Boltzmann transport at a constant relaxation time (r2SCAN's bands fitted to HSE06's, with spin-orbit coupling) gives Ti₃Nb₃SbTe₁₃ (R3m, No. 160) (temperature: 600, bands: hse06, doping: 21) a Seebeck coefficient with 10²¹ electrons per cm³ at 600 K from the bands alone of -70 μV/K, a conductivity mass with 10²¹ electrons per cm³ at 600 K of 1.27 mₑ, a complexity factor with 10²¹ electrons per cm³ at 600 K of 0.9, a peak power factor with electrons at 600 K for 10 fs of 22.6 μW/(cm K²), a peak power factor with electrons at 600 K for 10 fs along the best axis of 28.0 μW/(cm K²) and a ratio of the best axis's peak power factor with electrons at 600 K to the worst axis's at that doping of 1.4.

Boltzmann transport at a constant relaxation time (r2SCAN's bands fitted to HSE06's, with spin-orbit coupling) predicts that RhPTe (Pbca, No. 61) (temperature: 600, bands: hse06, doping: 21) has a Seebeck coefficient with 10²¹ electrons per cm³ at 600 K from the bands alone of -110 μV/K, a conductivity mass with 10²¹ electrons per cm³ at 600 K of 0.99 mₑ, a complexity factor with 10²¹ electrons per cm³ at 600 K of 2.9, a peak power factor with electrons at 600 K for 10 fs of 34.8 μW/(cm K²), a peak power factor with electrons at 600 K for 10 fs along the best axis of 44.7 μW/(cm K²) and a ratio of the best axis's peak power factor with electrons at 600 K to the worst axis's at that doping of 1.7.

Boltzmann transport at a constant relaxation time (r2SCAN's bands fitted to HSE06's, with spin-orbit coupling) predicts that CaTe₂ (Pa3̄, No. 205) (temperature: 600, bands: hse06, doping: 21) has a Seebeck coefficient with 10²¹ electrons per cm³ at 600 K from the bands alone of -195 μV/K, a conductivity mass with 10²¹ electrons per cm³ at 600 K of 4.99 mₑ, a complexity factor with 10²¹ electrons per cm³ at 600 K of 0.9, a peak power factor with electrons at 600 K for 10 fs of 21.5 μW/(cm K²), a peak power factor with electrons at 600 K for 10 fs along the best axis of 21.5 μW/(cm K²) and a ratio of the best axis's peak power factor with electrons at 600 K to the worst axis's at that doping of 1.0.

Boltzmann transport at a constant relaxation time (r2SCAN's bands fitted to HSE06's, with spin-orbit coupling) gives Li₃ScTi₄Co₂Ni₃Ge₅ (C2, No. 5) (temperature: 600, bands: hse06, doping: 21) a Seebeck coefficient with 10²¹ electrons per cm³ at 600 K from the bands alone of -113 μV/K, a conductivity mass with 10²¹ electrons per cm³ at 600 K of 2.00 mₑ, a complexity factor with 10²¹ electrons per cm³ at 600 K of 1.1, a peak power factor with electrons at 600 K for 10 fs of 19.7 μW/(cm K²), a peak power factor with electrons at 600 K for 10 fs along the best axis of 37.1 μW/(cm K²) and a ratio of the best axis's peak power factor with electrons at 600 K to the worst axis's at that doping of 4.2.